Crystal  Symmetry  Theory  Result
intermetallic AuIn  Cmcm  r2SCAN+rVV10  crystal density 12.54 g/cm^3; decomposition energy (negative if stable) -22 meV atom⁻¹; cohesive energy E$_{c}$ 3.50 eV per atom; total density of states (TDOS) at E$_{F}$ 0.28 per eV per atom
intermetallic LaCo$_{3}$  R$\bar{3}$m  r²SCAN  average volume per atom 17.7 Å3/atom
lithium barium neptunium oxide (LiBa$_{2}$NpO$_{6}$)  Fm$\bar{3}$m  r2SCAN+rVV10  crystal density 7.08 g/cm^3; decomposition energy (negative if stable) -31 meV atom⁻¹; cohesive energy E$_{c}$ 5.80 eV per atom
W$_{2}$O$_{2}$Se$_{5}$  C2/c  r2SCAN+rVV10  E$_{form}$ -0.70 eV per atom